Simulation summary

amorphous SiO2 with 4.1 OH per nm², band of the Si-O stretch of OH bonded to Si (3 modes per cell) at the reacting site before the step O-H* + SiMe3Cl → O-SiMe3* + HCl, 1.5 nm² cell; r2SCAN+rVV10 (remark: such values missed their lab check in r2SCAN+rVV10; one small patch, and a learned potential made the glass); harmonic frequency ω of the band's lowest-frequency mode: 933 cm^-1; harmonic vibrational frequency of the band's highest mode: 978 cm^-1; harmonic wavenumber ν̃ probed by a surface-normal electric field: 965 cm^-1; harmonic wavenumber for an electric field parallel to the surface: 946 cm^-1
hydroxylated m-HfO2(-111) with 2.3 terminal and 2.3 bridging OH groups per nm², band of the twist of CH2 bonded to two C (mixed with the rock of CH3 bonded to C; one mode per cell) at the reacting site after the step O-H* + Ru(EtCp)(dmpd) → O-Ru(EtCp)* + Hdmpd (dmpd = 2,4-dimethylpentadienyl), cell area 1.3 nm²; GGA-PBEsol (remark: such values missed their lab check in r2SCAN+rVV10; the product may have lower forms); harmonic vibrational frequency: 1235 cm^-1